Simulation summary

Bi2Pb4S7 (R-3m), V_{S}^{0} defect, S-rich | r2SCAN+rVV10 | formation energy: 1.92 eV
Ag2MgSiTe4 (I-42m) | DFT-r2SCAN | magnetic moment per atom: 0.00 Bohr magnetons per atom
γ-stannous fluoride (P41212) | HSE06+D3 | E_f: -2.29 eV/atom; vs experimental value: SnF2 (C2/c): formation enthalpy -648.5 kJ/mol, or -2.24 eV/atom (298.15 K)
Cu8Ge4Mg4STe15 (Cm) | HSEsol | computed electronic band gap: 1.02 eV
AlCY (150) (Cmcm) | vdW-DF3-opt2 | surface energy per unit area: 1.41 J m⁻²
CaO6RuSrY (P21) | DFT-r2SCAN | OER overpotential: 0.54 V | ΔG(OH* → O*): 1.44 eV | ΔG_OH*: 0.53 eV | unsigned offset of the step free energy ΔG(OH → O) from 1.6 eV: 0.16 eV
stannite Cu2ZnGeS4 (I-42m) | DD-r2SCANH with spin-orbit coupling | computed electronic band gap: 1.58 eV; vs experimental value: band gap 2.25 eV (stannite, 300 K, direct)
CaLaMgO6Ta (Pc) | the study of doping limits (r2SCAN+rVV10, against HSE06's band edges) | n-type Fermi-level pinning position below the conduction band edge: 1.18 eV | p-type pinning energy relative to the VBM: 2.22 eV
MnO16SrZr7 (P1) | r2SCAN0 (remark: the magnetic order is undecided) | maximum magnetic moment on an individual atom: 4.36 μ_B | volume magnetization μ_0M: 0.19 T | energy gain of the FM state over the most stable alternative spin configuration: 0.0 meV per magnetic atom
Zn3Zr (Pm-3m), no spin | DFT-r2SCAN | ρ: 7.27 g/cm³ | cohesive energy of the solid: 2.81 eV/atom | total density of states (TDOS) at E_F: 0.623 per eV per atom
B2Pt5 (311) (C2/c) | r2SCAN+rVV10 (remark: perhaps lowered by a distortion) | surface energy per unit area: 1.80 J m⁻²
O5PaTa (C2/c) | DFT-r2SCAN | magnetic moment per atom: 0.00 Bohr magnetons per atom